First-principles data

* CuSc2Te4 (Fd-3m), (310) surface: DFT (r2SCAN) specific surface energy 0.42 J/m²
* (100) CaIn4Pb4 surface (No. 139): DFT (r2SCAN) specific surface energy 0.31 J/m²
* (110) LaAcAl2O6 surface (No. 225): DFT (r2SCAN) specific surface energy 1.55 J/m²
* (001) iron tetraboride surface (No. 137), nonmagnetic calculation: DFT (r2SCAN) specific surface energy 2.14 J/m²
* (10-13) Mg2VO3 surface (No. 164): DFT (r2SCAN) (remark: may be polar) specific surface energy 1.55 J/m²
* chalcopyrite ZnGeSb2 (I-42d), (102) surface: r2SCAN+rVV10 specific surface energy 0.73 J/m²
* (011) ScSbO4 surface (No. 30): DFT (r2SCAN) (remark: may be polar) specific surface energy 1.53 J/m²
* (10-1) TlSb3S5 surface (No. 14): r2SCAN+rVV10 specific surface energy 0.28 J/m²
* Na4(CN)2(CN2) (No. 122), (100) face: DFT (r2SCAN) (remark: perhaps lowered by a distortion) specific surface energy 0.17 J/m²
* (11-20) LaMgPt surface (No. 189): DFT (r2SCAN) specific surface energy 0.92 J/m²
* (110) ZnAl2SnN4 surface (No. 121): DFT (r2SCAN) specific surface energy 2.09 J/m²
* (100) BeSiB2As4 surface (No. 82): DFT (r2SCAN) specific surface energy 1.56 J/m²
* Cd3TeO6 (R-3), (21-34) surface: DFT (r2SCAN) specific surface energy 1.05 J/m²
* (0001) diindium triselenide surface (No. 160): DFT (r2SCAN) (remark: may be polar) specific surface energy 0.09 J/m²
* (10-11) HgCd3Se8 surface (No. 148): r2SCAN+rVV10 specific surface energy 0.41 J/m²
* (101) Hg2SbAs2P surface (No. 4): DFT (r2SCAN) specific surface energy 0.17 J/m²
* Ba2PtTiO6 (Fm-3m), (210) surface: r2SCAN+U specific surface energy 1.32 J/m²
* Sr2IrIn2As3 (P-6m2), (20-23) surface: DFT (r2SCAN) specific surface energy 0.81 J/m²
* (101) MgCrRhS4 surface (No. 74): DFT (r2SCAN) specific surface energy 1.10 J/m²
* (10-17) Ca2Rh3Sb surface (No. 166): DFT (r2SCAN) specific surface energy 1.28 J/m²
* (10-2) Fe2CoAs2P4 surface (No. 2), nonmagnetic calculation: DFT (r2SCAN) (remark: may be polar) specific surface energy 1.62 J/m²
* GeB2As4O11 (C2), (10-1) surface: DFT (r2SCAN) specific surface energy 0.62 J/m²
* C54 TiSi2 (Fddd), (101) surface: DFT (r2SCAN) specific surface energy 2.01 J/m²
* (102) MgPdSn surface (No. 62): DFT (r2SCAN) specific surface energy 1.00 J/m²
* (111) SrFe2O4 surface (No. 36): DFT (r2SCAN) (remark: may be polar) specific surface energy 1.18 J/m²
* (01-12) HfTa4As5 surface (No. 160): r2SCAN+rVV10 specific surface energy 1.56 J/m²
* (1-31) MgZr7O15 surface (No. 2): DFT (r2SCAN) specific surface energy 0.91 J/m²
* SrCaAlGeO6 (F-43m), (311) surface: r2SCAN+rVV10 specific surface energy 1.43 J/m²
* Nb19Ge5 (P-3), (3-2-12) surface: DFT (r2SCAN) specific surface energy 2.19 J/m²
* (02-21) Sc3In3Te4I4 surface (No. 160): r2SCAN+rVV10 specific surface energy 0.32 J/m²
* ZrRu2 (P63/mmc), (10-13) surface: DFT (r2SCAN) specific surface energy 2.50 J/m²
* (11-24) CaAs2O6 surface (No. 193): DFT (r2SCAN) specific surface energy 0.95 J/m²